First-principles data

DFT-r2SCAN run on monoclinic ordered In0.1Ga0.4Al0.5Sb0.8As0.2(12-3) (P2) finished: surface energy γ = 0.61 J m-2
DFT-r2SCAN run on monoclinic MnFeSi2(201) (P21) finished: surface energy γ = 1.88 J m-2
DFT-r2SCAN run on MnVO3-II(140) finished: surface energy γ = 0.95 J m-2
r2SCAN+rVV10 run on cubic Ba2CdTaO6(110) (Fm-3m) finished: surface energy γ = 1.12 J m-2
r2SCAN+rVV10 run on TiReO4 (P2/c), (22-1) surface finished: surface energy γ = 1.61 J m-2
DFT-r2SCAN run on orthorhombic MgSiAs2 (magnesium silicon arsenide) (C222), (601)-oriented surface (remark: may be polar) finished: surface energy γ = 0.75 J m-2
DFT-r2SCAN run on hexagonal SrInGaAs2(20-21) (P63mc) (remark: may be polar) finished: surface energy γ = 0.72 J m-2
DFT-r2SCAN run on orthorhombic HfTi2O6(012) (Pbcn) finished: surface energy γ = 1.31 J m-2
DFT-PBEsol run on orthorhombic Sr6Ge3N4(100) (Ccce) finished: surface energy γ = 0.37 J m-2
DFT-r2SCAN run on tetragonal V4CrC4(001) (I4/m) finished: surface energy γ = 1.90 J m-2
DFT-r2SCAN run on hexagonal VTc6Ge(11-20) (P-6m2) finished: surface energy γ = 2.32 J m-2
DFT-r2SCAN run on monoclinic Ni4BeSi(111) (C2/m), no spin finished: surface energy γ = 2.35 J m-2